Within r2SCAN meta-GGA, the Al1 C1 Zr3(010) surface [Cmcm] (top layer half a layer of Al, then 2 Zr) is found to have a surface energy of 1.84 J m⁻². the C1 Fe2 La2 Si2(20-1) surface [C2/m] (top layer Si, then Fe) was studied in r2SCAN meta-GGA, where its surface energy equals 1.46 J m⁻². the ATO-type AlPO4(10-10) surface (top layer O (out of 4 O), then AlPO, O, 3 O (out of 4 O) and AlPO3) was studied in r2SCAN meta-GGA, where its surface energy equals 1.01 J m⁻². The (101) surface of YRh4ZnIn2 [P4/mmm] (ending in half a plane of YZn over Rh) was studied in r2SCAN meta-GGA, where its surface energy equals 1.79 J m⁻². the Al1 Hf3 N1(010) surface [Cmcm] (top layer half a layer of Al, then 2 Hf) was studied in r2SCAN meta-GGA, where its surface energy equals 2.24 J m⁻². The (210) surface of Sr2BN2F [Pnma] (ending in N over F) was studied in r2SCAN meta-GGA, where its surface energy equals 0.59 J m⁻². Within r2SCAN meta-GGA, the Bi1 Ni1(110) surface [Cmcm] (top layer Bi, then Ni) is found to have a surface energy of 0.58 J m⁻². The (101) surface of Y5BiTe5 [C2/m] (ending in Y5BiTe5 over Y5BiTe5) was studied in r²SCAN+rVV10, where its surface energy equals 0.58 J m⁻².